Simulation summary

According to r²SCAN, lead cadmium tin selenide (Pb6CdSnSe8) [P2/m, monoclinic] (remark: doubtful) has a m_h* (harmonic average over directions) of 0.101 mₑ.
At the MS-PBEl level, Hf6GeSi [Pm-3] shows a density of states N(E) averaged over approximately E_F ± 0.2 eV of 1.116 states/eV per atom.
At the DD-r²SCANH+SOC level, cadmium mercury sulfide (CdHgS2) [Pna21, orthorhombic] shows a computed bandgap energy of 1.52 eV.
At the PBEsol level, CaCr2In4 intermetallic [I4/mmm, tetragonal] (remark: not the ground state) shows a ΔH_f of 0.12 eV atom⁻¹.